Computed values

Crystal; System; Theory; Remark; Result
fluorinated m-HfO2(001) (7.6 bridging F nm⁻²); recoil ejection of Hf from the surface, kick 25° from the outward normal at a random open azimuth to the Hf atom, which has 4 Hf-O and 2 Hf-F bonds to the surface and lies 1.13 Å below the highest atom, 1.06 nm² cell at 0 K, one trajectory after a recoil of 30.67 eV, the departing fragment being the kicked atoms with any ligands that hung on them, less any that have broken away; r2SCAN molecular dynamics; may be off, as the trajectory didn't conserve energy well; "magnetization inside the outgoing fragment's atomic spheres at 93.23 fs 0.00 μ_B; magnetization inside the outgoing fragment's atomic spheres at 114.64 fs 0.00 μ_B; magnetization inside the outgoing fragment's atomic spheres at 135.53 fs 0.00 μ_B; magnetization inside the outgoing fragment's atomic spheres at 160.53 fs 0.00 μ_B; magnetization inside the outgoing fragment's atomic spheres at 192.58 fs 0.00 μ_B; magnetization inside the outgoing fragment's atomic spheres at 231.05 fs 0.00 μ_B"
Si(111), with one H on each top Si atom, then modified (added HF: 1.7 per nm²); recoil ejection of F from the surface, kick along the outward normal to the F atom, which has 1 F-Si bond to the surface and lies 0.10 Å below the highest atom, 1.15 nm² cell at 0 K, one trajectory after a recoil of 4.324 eV, the departing fragment being the kicked atoms with any ligands that hung on them, less any that have broken away; r2SCAN molecular dynamics; may be off, as the trajectory didn't conserve energy well; "magnetization inside the outgoing fragment's atomic spheres at 8.28 fs 0.00 μ_B; magnetization inside the outgoing fragment's atomic spheres at 17.27 fs 0.00 μ_B; magnetization inside the outgoing fragment's atomic spheres at 35.27 fs 0.00 μ_B; magnetization inside the outgoing fragment's atomic spheres at 56.27 fs 0.03 μ_B; magnetization inside the outgoing fragment's atomic spheres at 101.27 fs 0.04 μ_B; magnetization inside the outgoing fragment's atomic spheres at 218.27 fs 0.05 μ_B"
rearranged form of amorphous Al2O3 with OH, then modified (added HCl: 3.6 per nm²); recoil ejection of AlCl(OH2) from the surface, kick along the outward normal to the group AlCl(OH2) as a whole, which has 3 Al-O bonds to the surface and whose Al lies 1.47 Å below the highest atom, 1.11 nm² cell at 0 K, one trajectory after a recoil of 10.38 eV, the departing fragment being the kicked atoms with any ligands that hung on them, less any that have broken away; r2SCAN molecular dynamics; "may be off, as the trajectory didn't conserve energy well; a learned potential made the glass"; "magnetization inside the outgoing fragment's atomic spheres at 141.47 fs 0.00 μ_B; magnetization inside the outgoing fragment's atomic spheres at 189.79 fs 0.00 μ_B; magnetization inside the outgoing fragment's atomic spheres at 247.18 fs 0.00 μ_B"
originally bare monoclinic ZrO2(-111) on which O has been replaced by 2 F at 10.5 per nm²; recoil ejection of ZrF from the surface, single trajectory, E_recoil = 19.78 eV, ZrF with its bridging ligands kicked collectively along the outward normal, 3 Zr–O + 4 Zr–F + 1 F–Zr bonds to the surface, Zr depth 4.33 Å below the top atom, cell area 1.33 nm², 0 K, leaving fragment = kicked atoms + ligands still attached − any lost; r2SCAN molecular dynamics; may be off, as the trajectory didn't conserve energy well; "magnetization inside the outgoing fragment's atomic spheres at 84.69 fs 0.00 μ_B; magnetization inside the outgoing fragment's atomic spheres at 101.42 fs 0.00 μ_B; magnetization inside the outgoing fragment's atomic spheres at 123.56 fs 0.00 μ_B; magnetization inside the outgoing fragment's atomic spheres at 160.08 fs 0.00 μ_B; magnetization inside the outgoing fragment's atomic spheres at 193.18 fs 0.00 μ_B; magnetization inside the outgoing fragment's atomic spheres at 231.7 fs 0.00 μ_B"
α-cristobalite SiO2(101) with 4.9 Si-CH3 per nm²; recoil ejection of Si(CH3) from the surface, 27.35 eV kick of the Si(CH3) group as a whole away from the surface along its normal, attached through 3 Si-O bonds, Si 2.42 Å below the topmost atom, 1.63 nm² cell at 0 K, one trajectory, fragment = kicked atoms with any co-departing ligands, minus dropped ones; r2SCAN molecular dynamics; -; "magnetization inside the outgoing fragment's atomic spheres at 4.89 fs 0.00 μ_B; magnetization inside the outgoing fragment's atomic spheres at 9.84 fs 0.00 μ_B; magnetization inside the outgoing fragment's atomic spheres at 15.82 fs 0.22 μ_B; magnetization inside the outgoing fragment's atomic spheres at 23.05 fs 0.51 μ_B; magnetization inside the outgoing fragment's atomic spheres at 31.38 fs 0.50 μ_B; magnetization inside the outgoing fragment's atomic spheres at 220.41 fs 0.00 μ_B"
clean Al(111) surface after addition of 4.8 Cl/nm²; recoil ejection of AlCl from the surface, kick along the outward normal to the group fragment of 1 Al and 1 Cl as a whole with ligands that it shared with its neighbours, which has 9 Al-Al and 1 Cl-Al bonds to the surface and whose Al lies 5.60 Å below the highest atom, 0.83 nm² cell at 0 K, one trajectory after a recoil of 5.005 eV, the departing fragment being the kicked atoms with any ligands that hung on them, less any that have broken away; r2SCAN molecular dynamics; -; "magnetization inside the outgoing fragment's atomic spheres at 14.52 fs 0.00 μ_B; magnetization inside the outgoing fragment's atomic spheres at 29.34 fs 0.00 μ_B; magnetization inside the outgoing fragment's atomic spheres at 45.73 fs 0.00 μ_B; magnetization inside the outgoing fragment's atomic spheres at 70.41 fs 0.00 μ_B; magnetization inside the outgoing fragment's atomic spheres at 107.65 fs 0.00 μ_B; magnetization inside the outgoing fragment's atomic spheres at 205.04 fs 0.00 μ_B"